Calculated properties

amorphous In-Ga oxide (In:Ga = 1:2), O atom (of those within 4 Å) whose 1s level changes most at an O vacancy holding one H (charge -1; with two electrons trapped on metals) by LAK on r2SCAN geometries (remark: such values missed their lab check; a learned potential made the glass; some sites may ionize in a larger cell; some sites aren't minima in HSE06; some sites include a lasting rearrangement of the glass; most sites are probably less stable than at charge +1) -> site-averaged magnitude of C_Q for ¹⁷O coordinated to 2 In and 2 Ga (3 sites) 2.95 MHz, site-averaged magnitude of C_Q for ¹⁷O coordinated to 1 In and 2 Ga (8 sites) 4.54 MHz
anatase cell of 16 TiO₂ units with 1 Dy and 1 Ta occupying Ti positions, lowest arrangement found, stress-free, space group P1, the ideal anatase cell's axes a ≤ b by PBEsol (remark: the same calculation in PBEsol on the r2SCAN+rVV10 structure missed its lab check) -> electronic dielectric constant along a 6.38, b-axis optical permittivity 6.41, high-frequency dielectric constant along c 5.86